[RPBE] Ru (No. 194), exchange of a solute In atom with a neighboring Ru vacancy, 2.64 Å hop along (0.33, 0.67, 0.5) in fractional coordinates (remark: not checked against measurements): migration barrier = 0.78 eV